DFT results

[MACE-MPA-0 (machine-learned potential)] φ-AgIn2 [No. 140], under uniaxial strain of +1% in the [110] direction: ΔE vs. the undeformed cell = 0.212 meV atom⁻¹, uniaxial stress (+ tensile, − compressive) = 0.290 GPa
[PBEsol] ThFe2Si2 [I4/mmm], -3.6% uniaxial strain along [100], other dimensions held: average DOS within approximately ±0.2 eV of the Fermi level = 0.633 states/eV per atom, ΔE vs. the undeformed cell = 17.58 meV atom⁻¹, uniaxial stress (+ tensile, − compressive) = -10.46 GPa